Computed values

- CsMnI3 (P6_3/mmc): DFT-PBEsol magnetization M 0.00 μB/atom